Computed values

1. Mo4N3 [#194], double counting: following, bands: r2scan, kelvin: 600: r2SCAN+DMFT at 600 K, paramagnetic paramagnet's gap by DMFT 0.0 eV, mass enhancement by DMFT 1.10, electronic heat capacity coefficient γ by DMFT, per formula unit 8.2 mJ/(mol K²), lasting local moment by DMFT 0.09 μB, instantaneous local moment by DMFT 1.696 μB
2. Pr2S8Si2Sr [#9]: GW (G0W0@HSE06) (remark: 4f levels left out) calculated band gap 4.70 eV
3. Rb2PtTe2 [Immm]: hybrid DFT (HSE06) calculated band gap 1.70 eV
4. BiGaS3 [P21/m]: DFT (r2SCAN) electronic permittivity by r2SCAN 6.93